GaN (P63mc) with Ge on 1.39% of the N sites (6.1×10²⁰ cm⁻³), periodic array of neutral dopants, at the undoped r2SCAN lattice, no spin-orbit coupling | LAK on r²SCAN geometries (remark: not checked against measurements) | calculated mean energy of the majority-spin Ge p level in the gap (above the valence band edge) 0.75 eV | calculated bottom of the majority-spin Ge p level in the gap (above the valence band edge) 0.65 eV | calculated top of the majority-spin Ge p level in the gap (above the valence band edge) 0.81 eV | occupation of the majority-spin Ge-p level between the VBM and CBM 100 % | share on Ge of the majority-spin Ge p level in the gap 29 %